RhCaN [#123], point defect Cl_{N}, 1 of 8 replaced; HSE06; electronic DOS in a window of about ±0.4 eV centered on the Fermi energy: 0.280 states/eV per atom
PtRh2Ru7 [#187]; PBEsol; stiffness matrix element C33: 611.2 GPa; stiffness matrix element C44: 125.2 GPa; νH: 0.287
Ge3Sb2SeTe5 [#1], point defect Al_{Ge} (site 2 of 3), 1 of 9 replaced; PET-MAD-S 1.6 (machine-learned potential) (remark: doubtful: it includes the strain energy of another functional's geometry); substitution energy E_sub: -0.64 eV
Zn2Ag2TeO6 [#12]; LDA; theoretical band gap: 0.64 eV